First-principles data

| Compound | Case | Theory | Remark | C_Q (e²qQ/h) of ⁷¹Ga [MHz] |
|---|---|---|---|---|
| low-density amorphous structure of InGaZnO4 at 5.53 grams per cubic centimetre | Ga atom (bonded to 4 O; 3.17 Å from the defect) at interstitial H (charge -1; as H on metal; nearest metals In at 1.9 Å, In at 2.3 Å, Ga at 3.2 Å, In at 3.2 Å and In at 3.3 Å) | HSE06 on r2SCAN geometries | such values missed their lab check; a learned potential made the glass; usually not the lowest form at this charge; the sign means little, as η is near 1 | -21.3 |